Calculated properties

With ωB97M-V/SMD//B3LYP-D4 with no outer waters, we obtain for [MoF6]3− in water (octahedrally coordinated, quartet spin state) an intrinsic atomic orbital charge on Mo of 1.55 e, a mean intrinsic atomic orbital charge per F ligand of -0.76 e and a spin population on Mo of 2.75. Calculations on aqueous [MoCl3(OH)2(H2O)]⁻ (octahedral, triplet) with ωB97M-V/SMD//B3LYP-D4 with no outer waters yield an intrinsic atomic orbital charge on Mo of 1.44 e, a mean intrinsic atomic orbital charge per Cl ligand of -0.59 e, a mean intrinsic atomic orbital charge per hydroxide ligand of -0.40 e, an intrinsic atomic orbital charge on the water ligand of 0.14 e, an intrinsic atomic orbital charge on the most positive H of 0.434 e and a spin population on Mo of 1.88. With ωB97M-V/SMD//B3LYP-D4 with no outer waters, we obtain for [MoO(O2)2(OH)]⁻ dissolved in water (roughly pentagonal pyramidal, singlet, ligand bound by 4 O; ligand, in any protonation state: peroxide) an intrinsic atomic orbital charge on Mo of 1.87 e, a mean intrinsic atomic orbital charge per O2 ligand of -0.90 e, an intrinsic atomic orbital charge on the oxo ligand of -0.59 e, an intrinsic atomic orbital charge on the hydroxide ligand of -0.47 e and an intrinsic atomic orbital charge on the most positive H of 0.401 e. With ωB97M-V/SMD//B3LYP-D4 with no outer waters, we obtain for [MoO3(C2H4O2)]2- in aqueous media (distorted trigonal bipyramidal, singlet, ligand bound by 2 alcohol O; ligand, in any protonation state: ethylene glycol) an intrinsic atomic orbital charge on Mo of 1.81 e, an intrinsic atomic orbital charge on the ethylene glycol ligand of -1.20 e and a mean intrinsic atomic orbital charge per oxo ligand of -0.87 e.